DFT results

[transition-state theory on HSE06-D3(BJ)//r2SCAN+rVV10] methyl-terminated amorphous SiO₂ with residual OH (2.8 Si-CH₃ and 1.4 OH per nm²), a model of SiOCH, reaction Ru(acac)2(CO)2 → Ru(acac)2(CO)* + CO (Ru(acac)2(CO)2 = bis(acetylacetonato)dicarbonylruthenium) at a full inhibitor layer of (dimethylamino)trimethylsilane (bound by SiMe3(NMe2) + H* → SiC3H9* + C2H7N; 0.7 per nm²), A = 1.45 nm², P = 10 Pa (remark: not checked against measurements; one patch of a glass that a learned potential made; the slab may have a lower form; with estimated vibrations): log10 of the net rate per site in s⁻¹, ignoring competing reactions (150 °C) = -15.1, log10 of the net rate per site in s⁻¹, ignoring competing reactions (250 °C) = -12.7, log10 of the net rate per site in s⁻¹, ignoring competing reactions (350 °C) = -11.1
[transition-state theory on optB88-vdW//r2SCAN+rVV10] amorphous HfO₂ surface with an OH density of 6.7 nm⁻², reaction O-H* + HfCp2Me2 → O-Hf(C5H5)2Me* + CH4 (HfCp2Me2 = bis(cyclopentadienyl)dimethylhafnium), A = 1.19 nm², P = 10 Pa (remark: r2SCAN+rVV10 missed its lab check on sticking probabilities; one patch of a glass that a learned potential made): log10 of the net rate per site in s⁻¹, ignoring competing reactions (150 °C) = 1.6, log10 of the net rate per site in s⁻¹, ignoring competing reactions (250 °C) = 1.6, log10 of the net rate per site in s⁻¹, ignoring competing reactions (350 °C) = 0.9, log10 of the net rate per site in s⁻¹, ignoring competing reactions (450 °C) = 0.5
[transition-state theory on rev-vdW-DF2//r2SCAN+rVV10] bare (100) face of TiN, reaction Mo(NtBu)2(NMe2)2 → Mo(NtBu)2(NMe2)* + NMe2* (Mo(NtBu)2(NMe2)2 = bis(tert-butylimido)bis(dimethylamido)molybdenum) at a full inhibitor layer of trimethoxy(propyl)silane (bound by Si(nPr)(OMe)3 → SiC5H13O2* + CH3O*; 1.7 per nm²), A = 1.78 nm², P = 10 Pa (remark: not checked against measurements; a product has no bond to the surface, and might desorb; its electronic state is in doubt; the product can fall back, so it assumes a further step that takes 1 s; with estimated vibrations): log10 of the net rate per site in s⁻¹, ignoring competing reactions (150 °C) = -28.3, log10 of the net rate per site in s⁻¹, ignoring competing reactions (250 °C) = -24.5, log10 of the net rate per site in s⁻¹, ignoring competing reactions (350 °C) = -23.1
[transition-state theory on r2SCAN+rVV10] amorphous Al₂O₃ surface with an OH density of 7.2 nm⁻², reaction [C4H12NSi]* + Mo(C6H6)2 → [C4H12NSi]Mo(C6H6)* + C6H6 at a full inhibitor layer of bis(dimethylamino)dimethylsilane (bound by SiMe2(NMe2)2 + H* → SiC4H12N* + C2H7N; 1.8 per nm²), A = 1.11 nm², P = 10 Pa (remark: not checked against measurements; a structure isn't fully relaxed; from a constrained structure, not a true saddle; one patch of a glass that a learned potential made; the slab has a lower form; the true top may be higher; with estimated vibrations): log10 of the net rate per site in s⁻¹, ignoring competing reactions (150 °C) = -20.7, log10 of the net rate per site in s⁻¹, ignoring competing reactions (250 °C) = -16.6, log10 of the net rate per site in s⁻¹, ignoring competing reactions (350 °C) = -13.7
[transition-state theory on optB88-vdW//r2SCAN+rVV10] clean (110) surface of tungsten, reaction [C4H10O3P]* + Mo(PhEt)2 → [C4H10O3P]Mo(PhEt)* + PhEt (Mo(PhEt)2 = bis(ethylbenzene)molybdenum) at a full inhibitor layer of butylphosphonic acid (bound by BuPO3H2 → PC4H10O3* + ½ H2; 5.4 per nm²), less one molecule per cell,, A = 1.48 nm², P = 10 Pa (remark: not checked against measurements; from a constrained structure, not a true saddle; the reference layer relaxed to a lower form; with estimated vibrations): log10 of the net rate per site in s⁻¹, ignoring competing reactions (150 °C) = -30.9, log10 of the net rate per site in s⁻¹, ignoring competing reactions (250 °C) = -25.6, log10 of the net rate per site in s⁻¹, ignoring competing reactions (350 °C) = -21.9
[transition-state theory on r2SCAN+rVV10] clean (111) surface of copper, reaction RuO4 → RuO4* (between the inhibitors) at a full inhibitor layer of 1-hexyne (bound by BuCCH → C6H9* + ½ H2; 6.1 per nm²), A = 1.48 nm², P = 10 Pa (remark: not checked against measurements; each molecule is taken to wait as the bound ion; from a constrained structure, not a true saddle; the adsorbed precursor is ionized, so this holds only at about one per cell; the inhibitors move aside, over an unknown barrier; the top may be a constrained point on the way into the layer; with estimated vibrations): log10 of the net rate per site in s⁻¹, ignoring competing reactions (150 °C) = -1.0, log10 of the net rate per site in s⁻¹, ignoring competing reactions (250 °C) = -0.2, log10 of the net rate per site in s⁻¹, ignoring competing reactions (350 °C) = 0.0
[transition-state theory on optB88-vdW//r2SCAN+rVV10] a-Si₃N₄ slab terminated by NH₂ (4.3 nm⁻²) and NH (4.3 nm⁻²), reaction N-H* + hexyne → N-(hexyne·H)* (hexyne = 3-hexyne), A = 1.16 nm², P = 10 Pa (remark: r2SCAN+rVV10 missed its lab check on sticking probabilities; its edge-sharing tetrahedra may be unusually reactive; one patch of a glass that a learned potential made; the slab has a lower form): log10 of the net rate per site in s⁻¹, ignoring competing reactions (150 °C) = -14.1, log10 of the net rate per site in s⁻¹, ignoring competing reactions (250 °C) = -11.7, log10 of the net rate per site in s⁻¹, ignoring competing reactions (350 °C) = -10.1, log10 of the net rate per site in s⁻¹, ignoring competing reactions (450 °C) = -8.9
[transition-state theory on HSE06-D3(BJ)//r2SCAN+rVV10] m-ZrO₂(1̄11) hydroxylated with 4.5 bridging OH nm⁻², reaction MoCl5 → MoCl4* + Cl* at a full inhibitor layer of acetic acid (bound by AcOH + OH* → C2H3O2* + H2O; 4.5 per nm²), A = 1.33 nm², P = 10 Pa (remark: not checked against measurements; a higher saddle may lie on the way; a surface atom is drawn up, over an unknown barrier; an unconfirmed saddle; other bonds change too; the product can fall back, so it assumes a further step that takes 1 s; with estimated vibrations): log10 of the net rate per site in s⁻¹, ignoring competing reactions (250 °C) = -4.0, log10 of the net rate per site in s⁻¹, ignoring competing reactions (400 °C) = -3.6, log10 of the net rate per site in s⁻¹, ignoring competing reactions (550 °C) = -3.3
[transition-state theory on rev-vdW-DF2//r2SCAN+rVV10] a-MoO₃ with 4.1 OH/nm² (Mo native oxide model), reaction O-H* + MoCl5 → O-MoCl4* + HCl at a full inhibitor layer of ethanol (bound by EtOH + OH* → C2H5O* + H2O; 3.4 per nm²), A = 1.46 nm², P = 10 Pa (remark: not checked against measurements; from a constrained structure, not a true saddle; one patch of a glass that a learned potential made; the products lie above the transition state; with estimated vibrations): log10 of the net rate per site in s⁻¹, ignoring competing reactions (250 °C) = 2.0, log10 of the net rate per site in s⁻¹, ignoring competing reactions (400 °C) = 1.4, log10 of the net rate per site in s⁻¹, ignoring competing reactions (550 °C) = 1.2
[transition-state theory on rev-vdW-DF2//r2SCAN+rVV10] clean (0001) surface of cobalt, reaction Ru(tmm)(CO)3 → C7H5O3Ru* + H* (by C-H scission; Ru(tmm)(CO)3 = tricarbonyl(trimethylenemethane)ruthenium) at a full inhibitor layer of (dimethylamino)trimethylsilane (bound by SiMe3(NMe2) → SiC5H14N* + ½ H2; 2.0 per nm²), less one molecule per cell,, A = 1.47 nm², P = 10 Pa (remark: not checked against measurements; an unconfirmed saddle; assumes that the H is carried off; no path to this product was searched; with estimated vibrations): log10 of the net rate per site in s⁻¹, ignoring competing reactions (150 °C) = 4.2, log10 of the net rate per site in s⁻¹, ignoring competing reactions (250 °C) = 4.2, log10 of the net rate per site in s⁻¹, ignoring competing reactions (350 °C) = 4.1
[transition-state theory on rev-vdW-DF2//r2SCAN+rVV10] bare Ru(0001), reaction MoCl5 → MoCl4* + Cl* at a full inhibitor layer of pyridine (bound by pyridine → pyridine*; 2.5 per nm²), less one molecule per cell,, 1.57 nm² cell, gas at 10 Pa (remark: not checked against measurements; the product can fall back, so it assumes a further step that takes 1 s; with estimated vibrations): log10 of the net rate per site in s⁻¹, ignoring competing reactions (250 °C) = 2.9, log10 of the net rate per site in s⁻¹, ignoring competing reactions (400 °C) = 2.4, log10 of the net rate per site in s⁻¹, ignoring competing reactions (550 °C) = 2.1
[transition-state theory on optB88-vdW//r2SCAN+rVV10] native oxide of tungsten, modeled as amorphous WO₃ with 4.1 OH per nm², reaction OH* + BuPO3H2 → O2P(OH)Bu* + H2O (BuPO3H2 = butylphosphonic acid), A = 1.46 nm², P = 10 Pa (remark: r2SCAN+rVV10 missed its lab check on sticking probabilities; an upper limit; from a constrained structure, not a true saddle; one patch of a glass that a learned potential made; with estimated vibrations): log10 of the net rate per site in s⁻¹, ignoring competing reactions (150 °C) = -0.8, log10 of the net rate per site in s⁻¹, ignoring competing reactions (250 °C) = 1.6, log10 of the net rate per site in s⁻¹, ignoring competing reactions (350 °C) = 1.7, log10 of the net rate per site in s⁻¹, ignoring competing reactions (450 °C) = 1.0